Calculated properties

[HSE06 on r2SCAN geometries] a-InGaZnO4 model prepared by cooling at 270 K/ps, O atom (bonded to 3 In and 1 Zn; 2.53 Å from the defect) at an O vacancy holding two H (charge 0; as two H on metals; the missing O was bonded to 2 In and 1 Ga; nearest metals Ga at 1.8 Å, In at 2.3 Å, Zn at 2.8 Å, In at 2.9 Å and Zn at 3.5 Å) (remark: such values missed their lab check; a learned potential made the glass; includes a lasting rearrangement of the glass): NQCC C_Q for ¹⁷O = -2.26 MHz
[optB88-vdW//r2SCAN+rVV10] amorphous Al2O3 with 7.2×10¹⁴ OH/cm², BCl3 adsorbed, 1.11 nm² cell (remark: not checked against measurements; includes a surface proton's move; one patch of a glass that a learned potential made; the slab has a lower form): adsorption energy for molecular (undissociated) adsorption, negative if favourable = -1.72 eV
[r2SCAN meta-GGA] Co at the Σ7 (0001) twist grain boundary in hcp Ru, substituting for Ru 1.1 Å from the boundary plane, one solute atom per 1.33 nm² (remark: this method missed its lab check): impurity segregation energy with respect to the substitutional position in bulk Ru (negative = attractive) = -0.21 eV
[DD-PBE0 on HSE06 geometries] wurtzite gallium mononitride (P63mc, #186), vacancy-Si pair (V_Ga–Si_Ga), charge +1, spin 3/2, about C1 symmetry, nucleus: Ga with 4 N at 1.93 to 1.94 Å, 3.89 Å from the atom with the most spin, mean of 2 alike (remark: a state with opposed spins is lower; the ground state is unsure): e²qQ/h for ⁶⁹Ga = 10.9 MHz, Voronoi spin population of the atom = -0.004 electrons
[HSE06+D3(BJ)//r2SCAN+rVV10] single Co adatom on chlorinated monoclinic HfO2(-111), with 2.3 terminal Cl and 6.9 bridging Cl per nm², including any reaction with the surface (remark: the same calculation in r2SCAN+rVV10 missed its lab check; it reacts with the surface, and a lower structure may well be missing; the program warned about an electronic state): energy gain on adsorption of an isolated atom, E(slab) + E(free atom) − E(adatom/slab) = 1.82 eV
[harmonic transition-state theory on RPBE//rev-vdW-DF2] BHN(C(CH3)(NCH3))(CH3)* → BN(C(CH3)(NCH3))(CH3)* + H* on the Rh(111) surface: log10 of the forward rate coefficient in s⁻¹ at 200 °C = 13.0, log10 of the forward rate coefficient in s⁻¹ at 300 °C = 13.1, log10 of the forward rate coefficient in s⁻¹ at 400 °C = 13.1, log10 of the reverse rate constant in s⁻¹ at 300 °C, per site at unit coverages = 3.3
[rev-vdW-DF2] (101)-oriented alpha-cristobalite SiO2 with 4.9 Q3 Si-OH surface sites per nm², band of the skeletal bend at CH bonded to two C (the lower in wavenumber of 2 such; one mode per cell) at the reacting site after the step O-H* + SiPh(OMe)3 → O-SiPh(OMe)2* + MeOH, 1.6 nm² cell (remark: such values missed their lab check in r2SCAN+rVV10; the product may have lower forms): harmonic frequency ω = 612 1/cm
[rev-vdW-DF2//r2SCAN+rVV10] bare W(110) slab, reaction Al(iBu)3 → C12H26Al* + H* (by C-H scission; Al(iBu)3 = triisobutylaluminium), 1.48 nm² cell (remark: not checked against measurements): energy of the adsorbed products relative to the separated reactants, with surface annealing = -3.55 eV
[r2SCAN+rVV10] Mo2 cluster adsorbed on Si(110) with 1 ML H (H to top Si atom ratio of 1:1), lowest form found, including any reaction with the surface (remark: it reacts with the surface, and a lower structure may well be missing): shortest Mo-Mo distance in the cluster = 2.24 Å, d_min(H_surf) = 1.70 Å, m_s of the cluster (Hirshfeld, net) = 0.0 μB, cluster adhesion energy referenced to the unrelaxed gas-phase cluster in its supported shape (positive means bound) = 4.32 eV
[r2SCAN+rVV10] bare C54-TiSi2(001) slab, reaction Hf(NMe2)4 → Hf(NMe2)3* + NMe2* (Hf(NMe2)4 = tetrakis(dimethylamido)hafnium) at a full inhibitor layer of pyridine (bound by pyridine → C5H4N* + H*; 3.8 per nm²), 1.57 nm² cell (remark: an unconfirmed saddle; the inhibitors move aside, over an unknown barrier; the slab has a lower form): reacting Hf-N distance at the transition state = 2.73 Å, reacting N-Ti distance at the transition state = 2.21 Å
[transition-state theory on HSE06-D3(BJ)//r2SCAN+rVV10] amorphous Si3N4 with 4.3 NH2 and 4.3 NH per nm², reaction N-[C2H6ClSi]* + MoO2Cl2 → N-MoOCl2(O[C2H6ClSi])* at a full inhibitor layer of dichlorodimethylsilane (bound by SiMe2Cl2 + H* → SiC2H6Cl* + HCl; 2.6 per nm²), 1.16 nm² cell, gas at 10 Pa (remark: not checked against measurements; an unconfirmed saddle; its edge-sharing tetrahedra may be unusually reactive; one patch of a glass that a learned potential made; the slab has a lower form; with estimated vibrations): base-10 logarithm of the unimolecular rate constant from the adsorbed state in s⁻¹ at 400 °C = -5.9
[PBE0-D3(BJ)] gaseous [GaCl2(NEt2)]2: d(Ga-Cl), centre to ligand = 2.147 Å, d(Ga-N), centre to ligand = 1.994 Å, IAO atomic charge at the Ga center = 0.79 e, Bader partial charge on the Ga centre = 1.66 e, separation of the two central atoms = 2.820 Å
[r2SCAN meta-GGA] amorphous In-Ga-Zn oxide (In:Ga:Zn = 4:1:1), O atom (neighbours Ga at 1.82 Å (which has 3 O), In at 2.15 Å (5 O), In at 2.24 Å (6 O), In at 2.37 Å (6 O); 4.18 Å from the defect) at an O vacancy holding one H (charge 0; as H on metal; the missing O was bonded to 3 In and 1 Ga; nearest metals In at 2.1 Å, In at 2.4 Å, Ga at 2.6 Å, In at 3.0 Å and In at 3.0 Å) (remark: a learned potential made the glass; this form is never the stable one in HSE06): s-orbital spin population in the atom's PAW sphere = 0.003 electrons, p-orbital spin population in the atom's PAW sphere = 0.052 electrons
[harmonic transition-state theory on optB88-vdW//rev-vdW-DF2] Al(CH3)I2* → AlI2* + CH3* step on the Al-terminated (110) facet of γ-TiAl (remark: the same calculation in rev-vdW-DF2 missed its lab check on barriers): log10 of the forward rate coefficient in s⁻¹ at 200 °C = 9.0, log10 of the forward rate coefficient in s⁻¹ at 300 °C = 9.6, log10 of the forward rate coefficient in s⁻¹ at 400 °C = 9.9, log10 of the reverse rate constant in s⁻¹ at 300 °C, per site at unit coverages = 10.6, log10 of the reaction probability per gas-surface collision at 300 °C = 0.0
[LDA on r2SCAN+rVV10 geometries] tetragonal-phase (P4mm) BaTiO3(001) with SrO-terminated SrRuO3(001) top and bottom contacts shorted together, 17 cation planes thick, ending in TiO2, at -1% biaxial strain, cubic perovskite SrRuO3 strained to fit the film, abrupt single-domain model (remark: the same calculation in HSE06 missed its lab check; sensitive to spin; a band edge is near the Fermi level in r2SCAN+rVV10, so carriers may spill into the film): electron SBH at the interface on the tail side of the polarization vector = 0.90 eV, electron injection barrier at the electrode to which the polarization points = 0.01 eV, p-type Schottky barrier with polarisation pointing away from the interface = 0.88 eV, Schottky barrier for holes Φ_Bp (P toward the contact) = 1.77 eV
[ωB97M-V/C-PCM//B3LYP-D4] the aqueous cleavage of the Ti-N bond of Ti(OOH)(OH)2-NHTi(OH)3 (a cluster model of titanium nitride in peroxide) by F⁻, 3 further explicit waters, etchant at 1 mol/L, a path on which the metal first binds the new group (remark: this method missed its lab check; the change with temperature is unreliable; the metal has fewer neighbors than in many solids, so may react far more easily than its film; the metal may hold too few waters; ωB97M-V's barriers on metals are below measured ones; forms with a further bridge, which can be much lower, were left out): lg(k/s⁻¹) per bond from Eyring theory at 80 °C and c(etchant) = 1 mol/L = 6.9
[RPBE//r2SCAN+rVV10] bare Co(0001) slab, reaction AlMe2(OiPr) → C5H12AlO* + H* (by C-H scission; AlMe2(OiPr) = isopropoxodimethylaluminium), 0.84 nm² cell (remark: not checked against measurements): energy of the adsorbed products relative to the separated reactants, with surface annealing = -0.45 eV
[HSE06 hybrid DFT] O interstitial in amorphous Ga2O3, at a site where it rests at charge 0 as a peroxide ion, with O bonded to Ga at 1.93 Å, Ga at 2.05 Å, and O bonded to Ga at 1.85 Å, Ga at 2.02 Å (remark: a learned potential made the glass; not checked against measurements, and a related check on crystals missed; the RPA puts such levels lower in energy; one site in one model): transition level ε(0/2−) measured down from the CBM = 1.82 eV
[RPBE//rev-vdW-DF2] the reaction MoO2F* → MoOF* + O* on Mo(111) (remark: this method puts whole depositions too far uphill): reaction energy with each species adsorbed separately = 0.53 eV
[ωB97M-V//PBE0-D3(BJ)] gaseous Os(CO)3: singlet–triplet gap, E(triplet) − E(singlet) = 29.3 kJ mol⁻¹
[scalar-relativistic PBE0] isolated Cs⁰–Ta⁰ atom pair, lowest electronic state found, classical scattering by the repulsive part of the potential, by centre-of-mass energy (remark: not checked against measurements): momentum-transport cross section for collisions at 100 eV = 5.95 Å², momentum-transport cross section for collisions at 300 eV = 3.80 Å², momentum-transport cross section for collisions at 1000 eV = 2.15 Å², momentum-transport cross section for collisions at 3000 eV = 1.20 Å²
[HSE06 hybrid DFT] O vacancy with added H near the amorphous HfO2/amorphous InGa3Zn2O8 interface, 1.4 Å into the amorphous InGa3Zn2O8 from interface 1 (remark: one site in one model; one charge is only metastable; the passivant doesn't stay bonded at the defect; includes a wider rearrangement of the stack; its depth differs with its charge; this method missed its lab check): thermodynamic transition level ε(+3/+2) relative to the valence band maximum of amorphous InGa3Zn2O8 = 4.12 eV
[harmonic transition-state theory on RPBE//rev-vdW-DF2] CH3CH2C(ads) → CH3CHC(ads) + H(ads) on Si-terminated PtSi(011) (axes b < a < c) (remark: the surface itself rearranges): log10 of the forward rate coefficient in s⁻¹ at 200 °C = 5.1, log10 of the forward rate coefficient in s⁻¹ at 300 °C = 6.4, log10 of the forward rate coefficient in s⁻¹ at 400 °C = 7.4, log10 of the reverse rate constant in s⁻¹ at 300 °C, per site at unit coverages = 0.7
[PBE0-D3(BJ) on r2SCAN+rVV10 geometries] amorphous hydrogenated silicon with 10 at.% hydrogen content (simulated as H12Si108), reaction Si-Si + H2 → Si-H + H-Si of one molecule with one Si-Si bond, at one 2.33 Å bond picked as typical, with the attacked Si bonded to 4 Si, and the leaving Si to 4 Si at angles of 89°, 111° and 134° to the bond (remark: barely checked against measurements; a learned potential made the glass; other bonds change too; probably about 0.2 eV too low, to judge by coupled cluster on molecules): activation energy relative to the molecule's lowest-energy state next to the bond = 1.95 eV
[ωB97X-D3(BJ)] gaseous MgH(NMe2), name: (dimethylamido)hydridomagnesium: ZPVE = 2.354 eV
[ωB97M-V//r2SCAN+rVV10] HNMe2 adsorbed on Ge(100)-(2×1), with one OH and one H on each dimer, and every OH on the same side of the row, coverage 0.78 per nm², intact (remark: not checked against measurements): ΔE_ads (negative means binding) = -0.74 eV
[HSE06 on r2SCAN+rVV10 geometries] monoclinic (P21/c) ZrO2 with Si on 6.25% of the cation sites, clamped to the polar phase's (111) plane at +1% biaxial strain, in its own lowest orientation, one quasi-random Zr30Si2O64 cell (remark: not checked against measurements; the polar phase is strongly distorted; the monoclinic phase is strongly distorted): ΔE_HOMO relative to the polar Pca2_1 film, aligned at the anions = -0.19 eV, ΔE_CBM vs polar Pca21 film (anion alignment) = 0.10 eV
[CCSD(T)//PBE0-D3(BJ)] the gas-phase reaction GeH3(SiH3) → GeH2(SiH3) + H: bond dissociation energy at 298 K (as an enthalpy) = 344.4 kJ mol⁻¹
[ωB97X-D3(BJ)] gaseous CH2=CF⁺, singlet, cation of: 1-fluorovinyl radical: Hirshfeld charge on F = 0.19 e, Hirshfeld charge of the C atom with no attached H = 0.40 e, total Hirshfeld charge of the CH2 moiety = 0.41 e
[scalar-relativistic ωB97M-V] isolated Mn⁰–Ir⁰ atom pair, lowest electronic state found, relative to the separate atoms (remark: not checked against measurements): E_int at R = 0.7 Å = 711.7 eV, E_int at R = 0.8 Å = 400.4 eV, E_int at R = 0.9 Å = 232.5 eV
[HSE06 hybrid DFT] A-type lanthanum sesquioxide, vacancy-N pair (V_La–N_O), charge +1, spin 1/2, on the O site with 4 La at a mean 2.39 Å, about C1 symmetry, nucleus: O with 1 N at 1.37 Å and 3 La at 2.55 to 2.58 Å, 1.37 Å from the atom with the most spin: p-orbital spin population in the atom's PAW sphere = 0.099 electrons
[PBE0-D3(BJ)/SMD//B3LYP-D4] H3PO4-promoted hydrolytic cleavage of the Si(NH2)2-NH bond (Si–N) in cyclic Si(NH2)2NH(SiH2NH) (a cluster model for silicon nitride) in water, 3 further explicit waters, etchant at 1 mol/L, an alternative to the lowest path found, associative path (remark: this method missed its lab check; ωB97M-V's Si-N barriers are far below those from measured etch rates): free energy of activation ΔG_act (25 °C, max. rise from reactants or any prior minimum) = 14.3 kJ mol⁻¹